Computed values

| formula | space group | system | theory | result |
|---|---|---|---|---|
| Pt3SSe5 | P3m1 | - | PBE+D3(BJ) | heat of formation -0.39 eV per atom |
| YNi4Zn8 | I4/mmm, No. 139 | - | DFT (PBE) | volume 14.2 Å3/atom |
| Pb3Si5C4Ge4 | P3m1, No. 156 | at 5 GPa | CHGNet 0.3.0 (machine-learned potential) | volume 17.2 Å3/atom |
| Na6S5O | P3, No. 143 | +2% uniaxial strain along [1-100] | DFT (PBEsol) | strain energy per atom 1.008 meV per atom; longitudinal stress in uniaxial tension (+) or compression (−) 0.760 GPa |